DFT results

hexagonal NiMnGe; r²SCAN; density: 7.89 g/cm³; cohesive energy: 4.21 eV/atom; states at Fermi level: 0.31 per eV per atom
Eu$_2$Si in Pnma, #62; r²SCAN; bulk modulus: 33 GPa
RuI$_3$ in Pmmn, #59, non-spin-polarized; r2SCAN+rVV10; volume: 33 Å³/atom
(C4H8O2)(Cl2) in C2/m; r2SCAN+D4; density: 1.63 g/cm³; energy above competing phases: 315 meV/atom
V$_3$Fe$_2$Li$_3$O$_8$ in C2/m, #12; r2SCAN+U; formation energy: -2.2 eV/atom
ZnHgF$_4$ in I4$_1$/a, #88; r2SCAN+rVV10; magnetic moment: 0.0 μB/atom
BiCsS$_2$ in R-3m, #166; r2SCAN+rVV10; computed band gap: 1.6 eV [lab value: BiCsS2 (β, CsSbS2 type, P21/c): band gap 1.43 eV]
AlTlO$_2$ in Fd-3m, #227; r2SCAN with spin-orbit coupling; band gap with spin-orbit coupling in r2SCAN: 2.00 eV